DFT results

DFT-PBEsol predicts that a 2D sheet of TeMoO6 (remark: doubtful: the gap is so narrow that the bands may be crossed or inverted) has a computed energy band gap of 0.07 eV.
MS2 predicts that hexagonal Sc5Sn3 (P63/mcm) (with the lattice vectors of Ti5Sn3) has a computed energy band gap of 0.00 eV.
HSE06@PBE gives trigonal ordered In0.75Ga0.25Se (P3m1) (-0.5% (11-20) biaxial strain) a computed energy band gap of 0.94 eV.
GW (G₀W₀@PBE) predicts that Sb2Se2Te (R-3m) (+3% biaxial strain in the (0001) plane, other dimensions held) has a computed energy band gap of 0.40 eV.